First-principles data

| Crystal | Space group | Case | Method | Calculated electronic band gap [eV] | experiment |
|---|---|---|---|---|---|
| RhPt | #221 | - | HSE12 | 0.00 | - |
| zinc-blende GaSb | F-43m | -1% biaxial strain in the (001) plane | DFT-HSE06 | 0.85 | unstrained GaSb (zincblende, F-43m): band gap 0.75 eV (300 K) |
| Ta3NbCo4Ge4 | P-43m | +1% uniaxial strain along [110], other dimensions held | HSE12 | 1.92 | - |
| SrCa₂S₃ | #164 | - | DFT-PBEsol | 2.17 | - |
| K₂BaMo₂O₈ | #166 | - | DFT-HSE06 | 6.16 | - |
| MnPtNi4 | Cmmm | +1.5% uniaxial strain along [100], other dimensions held | DFT-HSE06 | 0.00 | - |
| CaO₂ | #15 | - | DD-RSH-CAM | 7.72 | - |
| YScInN3 | I4mm | +0.8% biaxial strain in the (001) plane | DSH | 1.91 | - |
| SrOBr | #12 | at 3 gigapascals | HISS | 5.46 | - |
| ZnAgSb | #129 | - | DFT-PBEsol | 0.00 | - |
| PbMg₃SSe₃ | #25 | - | DFT-HSE06 | 1.69 | - |
| FrRbAg2Te2 | C2/m | - | r2SCAN+rVV10 | 0.85 | - |